DFT results

With r²SCAN, we obtain for missing O atom with N added, near the boundary of amorphous HfO$_2$ on amorphous SiO$_2$ (within non-crystalline SiO$_2$, 1.5 Å from interface no. 1) (remark: one site in one model; shallow levels aren't counted) a stable charge with the Fermi level at the VBM of amorphous HfO2 of 1 e and a stable charge with the Fermi level at the CBM of amorphous HfO2 of -1 e.